bixbyite In2O3 [Ia-3], C on O's site next to Sn on In's site, charge 0, spin 1/2, on the In site with 6 O at a mean 2.18 Å, about C1 symmetry by HSE => net spin on all the C atoms 0.71 electrons, net spin on all the In atoms 0.07 electrons, net spin on all the O atoms 0.22 electrons, net spin on all the Sn atoms 0.00 electrons
A-type La2O3, Ni_La, charge -1, spin 1, about C3v symmetry, nucleus: O with 1 Ni at 2.03 Å and 3 La at 2.41 to 2.48 Å, 2.03 Å from the atom with the most spin, mean of 3 alike by HSE => net p spin on the atom (in its PAW sphere) 0.033 electrons
gas-phase dissociative ionization e⁻ + YPhCl2 → YPhCl + Cl⁺ + 2 e⁻ by B2GP-PLYP-D3(BJ)//ωB97X-D3(BJ) (remark: not checked against measurements) => thermochemical threshold energy at 0 K 18.23 eV
a free-standing (001) film of 6 cation layers cut from antipolar orthorhombic (Pbca) ZrO2, indexed on a 10.1 × 5.3 × 5.1 Å cell, bare, doped with 1 La for Zr and 1 interstitial H per 53 Å² cell, dopants in the middle layers by r2SCAN+rVV10 (remark: not checked against measurements; includes a rearrangement of a face) => solution energy (taking up hexagonal La2O3 and H2O and giving off monoclinic ZrO2) 0.316 eV per La, magnitude of the change on doping in the vacuum-level step 0.48 eV